V2Mo2O11 (space group R-3m), -1.5% uniaxial strain along [0001] by PBE+D3(BJ) -> CBM effective mass 0.65 m₀